Computed values

MACE-MPA-0 (machine-learned potential) run on Mn2Rh3Sb (P-3m1), (11-20) surface, 8.7 Å film finished: surface energy per unit area = 1.36 J/m²